First-principles data

compound	case	functional	remark	nearest-neighbour Al_ads–Cu_surf distance [Å]	shortest Al_ads–Al_surf distance [Å]	nearest-neighbour O_ads–Al_surf distance [Å]	maximum Al–O bond distance in the adsorbate [Å]	maximum O–C bond distance in the adsorbate [Å]	longest C-C bond length in the adsorbate [Å]
Al(hfac) adsorbed on Al-terminated θ-CuAl2(001) precovered with 8.2 F per nm²	1.83 nm² cell, hfac: hexafluoroacetylacetonate	rev-vdW-DF2	the surface itself rearranges; may include a further rebuilding of the surface	2.56	2.84	1.92	1.91	1.38	1.51